DFT results

Formula; Symmetry; Case; Theory; Remark; Result
the aqueous cleavage of the Sn-O bond of Sn(CH3)(OH)2-OSn(OH)2CH3 (a cluster model of a tin-oxo resist) by HCl; -; 3 further explicit waters, etchant at 1 mol/L, its parts already together, an alternative to the lowest path found, a path on which the metal first binds the new group; PBE0-D3(BJ)/SMD//B3LYP-D4; "this method missed its lab check; the vibrations don't confirm a saddle; the metal has fewer neighbors than in many solids, so may react far more easily than its film; the metal may hold too few waters; ωB97M-V's barriers on metals are below measured ones; forms with a further bridge, which can be much lower, were left out"; overall free-energy barrier ΔG‡ (25 °C, largest climb from the reactants or any earlier minimum) 20.0 kJ mol⁻¹
bare (0001) surface of β-Si3N4; -; etch step SF6(g) → F (on 1 Si) + SF5 (on 1 N and 1 Si) (SF6 breaking its S-F bond), simulation box with 1.50 nm² in-plane area; HSE06-D3(BJ)//r2SCAN+rVV10; the surface is metastable, as it has a lower form; "calculated E_gap (thin slab, incl. surface states, before reaction) 3.77 eV; vacuum-aligned HOMO level of the starting slab -6.76 eV; lowest unoccupied level of the slab relative to the vacuum level before reaction -2.99 eV; calculated gap between the highest occupied and lowest unoccupied levels of the thin slab, surface states included, after the step and loss of any gaseous product 2.02 eV; highest occupied orbital energy ε_HOMO of the slab relative to E_vac (post-step, any volatile product removed) -6.53 eV; E_LUMO of the reacted slab (E_vac = 0, any gas product removed) -4.51 eV"
amorphous In-Zn mixed oxide with a molar In-to-Zn ratio of 1:2; -; "In atom (with a share of the trapped electrons; neighbours O at 2.14, 2.15, 2.19 and 2.43 Å; nearest metal Zn at 2.61 Å; 1.64 Å from the defect) at an O vacancy (charge 0; the missing O was bonded to 1 In and 3 Zn; nearest metals Zn at 1.6 Å, In at 1.6 Å, Zn at 2.2 Å, Zn at 2.8 Å and In at 3.3 Å)"; DFT-r2SCAN; "not checked against measurements; a learned potential made the glass; it may ionize in a larger cell; with the core hole its sign may differ"; "initial-state In 1s core-level shift (CLS) from the mean In binding energy in the defect-free film 0.22 eV; In 1s BE shift (initial state only, same atom, defective minus pristine) -0.17 eV"
reaction AlH(CH3)2* → AlH(CH3)* + CH3* on Al-terminated RuAl(100) precovered with 1.9 dmbd per nm²; -; 1.61 nm² cell, dmbd: 2,3-dimethylbutadiene; rev-vdW-DF2; -; "breaking Al-C bond distance at the TS 3.64 Å; imaginary frequency of the transition state (magnitude, rigid slab) 249 cm⁻¹; net QTAIM charge on the adsorbate in the transition state -0.36 e; ΔZPE‡ (forward) -0.06 eV"
amorphous In-Ga-Zn oxide (In:Ga:Zn = 1:4:1); -; "O atom (bonded to 3 Ga; 3.33 Å from the defect) at an O vacancy holding two H (charge 0; as two H on metals; the missing O was bonded to 3 Ga; nearest metals Ga at 2.1 Å, Ga at 2.3 Å, Ga at 2.9 Å, Zn at 3.0 Å and Ga at 3.2 Å)"; DFT-r2SCAN; "such values missed their lab check; a learned potential made the glass; includes a lasting rearrangement of the glass"; "C_Q(¹⁷O) 5.91 MHz; EFG asymmetry parameter η 0.15"
amorphous In-Ga mixed oxide with a molar In-to-Ga ratio of 1:1; -; free of defects; DFT-r2SCAN; "such values missed their lab check; a learned potential made the glass"; "average magnitude of the ⁷¹Ga quadrupole coupling constant C_Q, maximum of 8 quenched samples 17.6 MHz; 1σ inter-sample scatter of the mean ⁷¹Ga NQCC magnitude, C_Q, over 8 quenched models 0.8 MHz"
deposition of W(s) from WCl5(g) and 5/2 HCHO(g), releasing 5/2 CO(g) and 5 HCl(g); -; -; ωB97M-V with measured sublimation enthalpies; this method missed its lab check; ΔH_298K for the reaction -0.21 eV
zinc-blende SZn; -; S-site N; DFT-HSE06; "not converged with the cell's size; a lower state may be missing; the host's gap may be too narrow; not checked against measurements"; "(0/-1) thermodynamic transition level above the valence band edge 0.28 eV; (0/-1) thermodynamic transition level below the conduction band edge 3.10 eV"
alpha-GeSe; Pnma; Cu on Ge's site, with the pure elements as reservoirs; DFT-HSE06; not checked against measurements; defect formation energy E^f for a mid-gap Fermi level -0.06 eV
Mg/Ag(111) (single adatom, B step, triangular microfacet); -; -; transition-state theory on r2SCAN+rVV10; "this method missed its lab check on barriers; the prefactor is assumed, and may be tenfold off; only a scale, as the barrier is under 3 kT"; "exchange-mediated step-descent rate per path, 250 °C 1.5e+11 s⁻¹; exchange-mediated step-descent rate per path, 400 °C 2.7e+11 s⁻¹"
[Cd(C2H3N3)2(H2O)4]²⁺(aq); -; "octahedral, singlet, ligand bound by 2 ring N, protonated at ring N ×2; ligand, in any protonation state: 1,2,4-triazole"; ωB97M-V/SMD//B3LYP-D4 with no outer waters; -; "HOMO level -10.567 eV; LUMO level (possibly a diffuse orbital) 0.416 eV; implicit solvation energy -779.8 kJ mol⁻¹; dipole moment μ about the centre of mass 6.95 D"
monoclinic HfO2; P21/c; N on O's site next to Sn on Hf's site, charge +2, spin 1/2, on the O site with 3 Hf at a mean 2.08 Å, about C1 symmetry, nucleus: N with 1 O at 1.39 Å and 2 Hf at 2.14 to 2.24 Å, part of the defect and with the most spin; PBEsol on HSE06 geometries; -; "¹⁴N isotropic hyperfine coupling constant 21.9 MHz; ¹⁴N dipolar HFCC A_dip (A∥ = A_iso + 2A_dip) 35.9 MHz; ¹⁴N nuclear quadrupole coupling constant -6.64 MHz; Voronoi spin population of the atom 0.705 electrons"